{"compound": "wurtzite AlN", "system": "K atom occupying an Al lattice site (K_Al), total magnetic moment 1 μB for q = -1 and 0 μB for q = -2", "method": "r²SCAN", "remark": "such barriers missed their lab check, and real ones can be far lower", "classical barrier for electron capture at charge state -1 (configuration-coordinate diagram) [eV]": 1.60}
{"compound": "zinc-blende GaP", "system": "technetium dopant on a gallium site, energetically preferred configuration in each charge state", "method": "HSE06", "remark": "it may have changed its form; not checked against measurements", "(0/-1) charge transition level above the VBM at +1% strain under uniaxial stress along [110], most favorable defect orientation [eV]": 1.678}
{"compound": "interstitial fluorine close to the interface of SiO2 with the (001) face of silicon (model 2)", "system": "1.3 Å into the Si from interface 1, bonded to 2 Si at charge +1, bonded to 1 Si at charge -1", "method": "TASK", "remark": "one site in one model; a metastable level in HSE06; includes a wider rearrangement of the stack; the defect moves or rebonds away from this site; the same calculation in HSE06 missed its lab check", "(+1/0) charge transition level above the Si VBM [eV]": 0.24}
{"compound": "third transition state in the aqueous cleavage of the Si-Si bond of SiH2(SiH3)-SiH3 (a cluster model of silicon) by F⁻", "system": "2 further explicit waters, etchant at 1 mol/L, associative path; at this point: Si-O forms and H transfer", "method": "ωB97M-V/SMD//B3LYP-D4", "partial charge on the central Si from IAO population analysis [e]": 0.89, "net atomic charge of the leaving Si from IAO population analysis [e]": -0.10, "Wiberg index of the developing Si···O bond": 0.29}